r2SCAN molecular dynamics predicts that the O recoil in InGaZnO4 (indium gallium zinc oxide) (layered structure with Ga/Zn ordering, lattice parameters b < a < c, bonded to 1 Ga and 3 In, 182-atom cell, 0 K, knock-on direction roughly 3° off [-100], 28° away from the nearest bond direction, path passing 1.1 Å from the In atom 2.0 Å ahead, one trajectory after a 22.6 eV recoil) (remark: may be off, as a trajectory didn't conserve energy well) has a kinetic energy of the struck atom (at 311.6 fs) of 0.12 eV. r2SCAN molecular dynamics predicts that the In recoil in InP (indium(III) phosphide) (F-43m) (PKA bonded to 4 P, 144-atom supercell, T = 0 K, recoil about 3° off [111] and 3° from the direction to a bonded neighbor, impact parameter 0.1 Å with the P atom 2.5 Å ahead, single trajectory at a PKA energy of 11.9 eV) has a kinetic energy of the struck atom (at 7.73 fs) of 11.17 eV, a kinetic energy of the struck atom (at 10.33 fs) of 10.46 eV, a kinetic energy of the struck atom (at 15.84 fs) of 8.11 eV, a kinetic energy of the struck atom (at 22.27 fs) of 5.03 eV, a kinetic energy of the struck atom (at 32.81 fs) of 2.55 eV and a kinetic energy of the struck atom (at 50.43 fs) of 1.59 eV. r2SCAN molecular dynamics gives the As recoil in ordered In0.5Ga0.5As (zinc blende with CuAu ordering, recoil atom bonded to 2 Ga and 2 In, 144-atom cell, T = 0 K, recoil along [-1 0.89 0.53], 12° away from the closest nearest-neighbour bond direction, passing 0.5 Å from the Ga atom 2.4 Å ahead, one MD trajectory, recoil energy 10.9 eV) a kinetic energy of the struck atom (at 679.79 fs) of 0.02 eV. r2SCAN molecular dynamics predicts that the O recoil in Si2N2O (disilicon dinitride oxide) (sinoite lattice with c < b < a, 2-fold Si-coordinated site, cell size 200 atoms, temperature 0 K, [-0.15 1 0.99] knock-on, 64° off the vector to a bonded neighbour, O atom 3.3 Å ahead with a lateral offset of 0.7 Å, one simulation with 15.7 eV transferred to the struck atom) has a kinetic energy of the struck atom (at 2.45 fs) of 15.19 eV, a kinetic energy of the struck atom (at 4.09 fs) of 14.48 eV, a kinetic energy of the struck atom (at 5.74 fs) of 13.66 eV, a kinetic energy of the struck atom (at 8.3 fs) of 12.02 eV, a kinetic energy of the struck atom (at 12.88 fs) of 7.56 eV and a kinetic energy of the struck atom (at 18.48 fs) of 3.44 eV.